SiH<sub>2</sub>Cl<sub>2</sub> adsorbed on the CO-precovered Si-terminated NiSi<sub>2</sub>(111) surface (7.8 CO/nm²) (periodic surface cell of 1.15 square nanometres) was studied in rev-vdW-DF2 (remark: the surface itself rearranges; the layer rearranges into a lower form than its reference; an adsorbed state may be short-lived; the layer has a lower arrangement that the search missed; the layer is metastable), where its sum of net atomic Bader charges over the adsorbate equals 0.04 e, its adsorption-induced work function change equals -0.34 eV and its highest-frequency harmonic mode of the adsorbate equals 2226 cm-1.

an Al(C<sub>2</sub>H<sub>5</sub>)<sub>3</sub> adsorbate on Al-terminated Al<sub>3</sub>Ta(110) bearing 5.7 Br atoms nm⁻² (periodic surface cell of 1.4 square nanometres) was studied in rev-vdW-DF2 (remark: an adsorbed state may be short-lived), where its sum of net atomic Bader charges over the adsorbate equals 0.05 e, its adsorption-induced work function change equals -0.45 eV and its highest-frequency harmonic mode of the adsorbate equals 3015 cm-1.

N2O adsorbed on Ru(0001) precovered with 1.9 (Cp) per nm² (1.59 nm² cell) was studied in rev-vdW-DF2, where its sum of net atomic Bader charges over the adsorbate equals -1.28 e, its adsorption-induced work function change equals 0.20 eV and its highest-frequency harmonic mode of the adsorbate equals 864 cm-1.

MoCl<sub>5</sub> adsorbed on Mo(321) with an Cl precoverage of 7.2 nm⁻² (periodic surface cell of 1.11 square nanometres) was studied in rev-vdW-DF2 (remark: the layer rearranges into a higher form than its reference, and a lower one may exist), where its sum of net atomic Bader charges over the adsorbate equals -1.56 e, its adsorption-induced work function change equals 0.34 eV and its highest-frequency harmonic mode of the adsorbate equals 321 cm-1.

Within rev-vdW-DF2, NO(ads) on Ir(111) precovered with cyclopentadienyl (Cp) groups at 1.9 per nm² (periodic surface cell of 1.61 square nanometres) (remark: the layer has a lower arrangement that the search missed) is found to have a sum of net atomic Bader charges over the adsorbate of -0.65 e, an adsorption-induced work function change of 0.17 eV and a highest-frequency harmonic mode of the adsorbate of 1364 cm-1.

H<sub>2</sub>O(ads) on Rh(211) with an initial acetylacetonate coverage of 1.7 per nm² (1.78 nm² cell, acac: acetylacetonate) was studied in rev-vdW-DF2, where its sum of net atomic Bader charges over the adsorbate equals 0.07 e, its adsorption-induced work function change equals -0.17 eV and its highest-frequency harmonic mode of the adsorbate equals 3685 cm-1.

Within rev-vdW-DF2, a SiCl<sub>4</sub> adsorbate on Si-terminated Mo<sub>3</sub>Si(110) bearing 17.7 Mo atoms nm⁻² (periodic surface cell of 1.35 square nanometres) (remark: an adsorbed state may be short-lived; it may split as it lands) is found to have a sum of net atomic Bader charges over the adsorbate of -0.11 e, an adsorption-induced work function change of -0.38 eV and a highest-frequency harmonic mode of the adsorbate of 602 cm-1.

C2H2 adsorbed on Ru/Si-terminated CsCl-type RuSi(110) precovered with 9.3 SiCl per nm² (0.97 nm² cell) was studied in rev-vdW-DF2 (remark: the surface itself rearranges; the layer rearranges into a lower form than its reference; the layer has a lower arrangement that the search missed), where its sum of net atomic Bader charges over the adsorbate equals -1.57 e, its adsorption-induced work function change equals 0.36 eV and its highest-frequency harmonic mode of the adsorbate equals 3038 cm-1.